DFT results

HISS gives a substitutional lead impurity at the vanadium site in V<sub>2</sub>Ti<sub>3</sub>ZrC<sub>6</sub> [C2/m, No. 12] (site fraction 1/6) (remark: doubtful: the cell isn't fully relaxed) a density of states within about 0.4 eV of the Fermi level of 0.191 states/eV per atom.

PBEsol gives a substitutional arsenic impurity at the germanium site (9-fold site) in Y<sub>5</sub>Ge<sub>3</sub> [Fmmm, No. 69] (site fraction 1/12) a density of states within about 0.4 eV of the Fermi level of 1.044 states/eV per atom.

r2SCAN gives a substitutional strontium impurity at the barium site (site 2 of 3) in Ti<sub>4</sub>LaBa<sub>3</sub>O<sub>12</sub> [P4/mmm, No. 123] (site fraction 1/6) a density of states within about 0.4 eV of the Fermi level of 0.198 states/eV per atom.

r2SCAN gives neutral antisite palladium on the rhodium sublattice in Pd<sub>7</sub>Rh<sub>2</sub> [P-31m, No. 162] (simulation box of 27 atoms) a density of states within about 0.4 eV of the Fermi level of 1.697 states/eV per atom.

r2SCAN predicts that Al<sub>2</sub>ZnCu<sub>3</sub> [Imma, No. 74] has a density of states within about 0.4 eV of the Fermi level of 0.168 states/eV per atom.

HSE06 gives Pb substituting for Ti in HfTi2N [Cmmm] (1 in 18) a density of states within about 0.4 eV of the Fermi level of 0.383 states/eV per atom.

PBEsol predicts that a substitutional chromium impurity at the palladium site in lead palladium oxide [Imma, No. 74] (site fraction 1/8) has a density of states within about 0.4 eV of the Fermi level of 0.159 states/eV per atom, a spin polarisation near the Fermi level of 24.79 %, a net spin moment of the cell of 3.681 μB and a largest spin moment on one atom of 2.712 μB.

HSE06 gives a neutral palladium vacancy defect (site 1 of 2) in Pd<sub>6</sub>YCa [P-6m2, No. 187] (simulation box of 24 atoms) a density of states within about 0.4 eV of the Fermi level of 0.275 states/eV per atom.